Calculated properties

At the level of a mean-field microkinetic model on optB88-vdW//rev-vdW-DF2 (worse than guessing on published processes), thermally activated (plasma-free) ALD of HfN on HfN(100) exposing both Hf and N, exposures in the order HfI4, H2, NH3 (doses: 10 Pa for 2 s then 100 Pa for 10 s then 100 Pa for 10 s, with 5 s purges) (remark: this model missed its lab check; the model lacks some of a nitride's states, so a lack of growth may be false; no growth of HfN; that may be false, as this functional puts deposition too far uphill) shows a net Hf loading per cycle at T = 100 °C of 0.00 atoms/nm², a net N loading per cycle at T = 100 °C of 0.0070 atoms/nm², a net Hf loading per cycle at T = 200 °C of 0.00 atoms/nm², a net N loading per cycle at T = 200 °C of 0.00 atoms/nm², a net Hf loading per cycle at T = 300 °C of 0.0070 atoms/nm² and a net N loading per cycle at T = 300 °C of 0.0094 atoms/nm².

According to a mean-field microkinetic model on r2SCAN+rVV10//rev-vdW-DF2 (worse than guessing on published processes), thermal ALD of HfSi on Si-terminated HfSi(210) (axes b < c < a) from HfCpCl3, then SiH2Cl2 (doses: 10 Pa for 2 s then 100 Pa for 10 s, with 5 s purges) (remark: this model missed its lab check; the model has no sink for the precursor's carbon, so any that stays limits growth; no growth of HfSi, with solid SiC favoured; that may be false, as this functional puts deposition too far uphill) has a net Hf loading per cycle at T = 100 °C of 0.00 atoms/nm², a net Si loading per cycle at T = 100 °C of 0.00 atoms/nm², a net Hf loading per cycle at T = 200 °C of 0.00 atoms/nm², a net Si loading per cycle at T = 200 °C of 0.00 atoms/nm², a net Hf loading per cycle at T = 300 °C of 0.00 atoms/nm² and a net Si loading per cycle at T = 300 °C of 0.00 atoms/nm².